{"formula": "RbTa2Se4", "sg": "P-6m2", "case": "without spin polarization", "xc": "GGA-PBE", "formation enthalpy [eV per atom]": -0.99}
{"formula": "NiMn2WO6", "sg": "R3", "xc": "r²SCAN+U", "ρ [g/cc]": 6.67}
{"formula": "Co2Mn3F10", "sg": "C2/m", "xc": "r²SCAN+U", "calculated Eg^dir [eV]": 3.20}
{"formula": "RbAuAs2", "sg": "Cmce", "xc": "r²SCAN+rVV10", "magnetization M [μ_B/atom]": 0.00}
{"formula": "GdMgAlTe4", "sg": "I222", "xc": "r²SCAN", "ρ [g/cc]": 5.31, "signed distance to the hull of all other phases (positive above) [meV per atom]": 128, "E_coh [eV per atom]": 3.60}
{"formula": "Mn2MoGa", "sg": "Fm-3m", "xc": "GGA-PBEsol", "formation enthalpy [eV per atom]": -0.06}
{"formula": "K2PdP2", "sg": "Cmcm", "xc": "HSE", "calculated Eg^dir [eV]": 1.94}
{"formula": "PbF3", "sg": "R-3m", "xc": "r²SCAN", "ρ [g/cc]": 7.45, "signed distance to the hull of all other phases (positive above) [meV per atom]": 49, "E_coh [eV per atom]": 3.63}
{"formula": "Ti2NiP2", "sg": "Pmn21", "xc": "GGA-PBEsol", "atomic volume [Å³ per atom]": 13.8}
{"formula": "Rh2VGe", "sg": "I4/mmm", "xc": "GGA-PBE", "signed distance to the hull of all other phases (positive above) [meV per atom]": -10}
{"formula": "KNaPdAs2", "sg": "Cmcm", "xc": "r²SCAN", "atomic volume [Å³ per atom]": 24.6}
{"formula": "Sc2HfTe3", "sg": "R-3", "xc": "r²SCAN", "formation enthalpy [eV per atom]": -1.06}